## N replacing O, with added F, close to the interface of the a-SiO2/a-InGaZnO4 heterostructure, model no. 2, at a depth of 1.5 Å in amorphous InGaZnO4 from interface 1
HSE06 hybrid DFT results
remark: one site in one model
net magnetic moment (spin only) in charge state +1: 1 μB
largest atomic Hirshfeld spin population, on N, charge state +1: 0.45 μB

## undercoordinated Si atom with three Si neighbours near the interface of a Hf0.5Zr0.5O2/SiO2 stack on Si(001), depth 0.6 Å in the Si, upper (001) face against SiO2, interface 1
HSE06 hybrid DFT results
remark: one site in one model
net magnetic moment (spin only) in charge state +1: 0.00 μB
d_min of the Si atom (bond to Si, q = +1): 2.3 Å
IAO charge on the silicon atom (q = +1): 0.18 e